Simulation summary

compound  space group  case  functional  remark  result
ordered Ti₅Ge₂.₅Si₀.₅  No. 38  under biaxial strain of +3% in the (100) plane, other dimensions fixed  PBEsol  -  avg. NN distance rNN 2.608 Å; minimum first-shell distance around Ti 2.557 Å; maximum first-shell Ti–neighbour separation r_max 3.411 Å
NbVN₂ (niobium vanadium nitride)  No. 25  under biaxial strain of -0.8% in the (001) plane  SevenNet-l3i5 (machine-learned potential)  without LO-TO splitting  top zone-centre optical mode 599 1/cm
NaYF4  R-3m  -  LDA  -  calculated lowest direct bandgap 6.770 eV
intermetallic FePtPdNi  No. 65  under biaxial strain of +0.75% in the (001) plane  PET-OMat-S (machine-learned potential)  -  energy difference ΔE with respect to the unstrained lattice 1.541 meV per atom; mean biaxial stress (tension positive) 2.412 GPa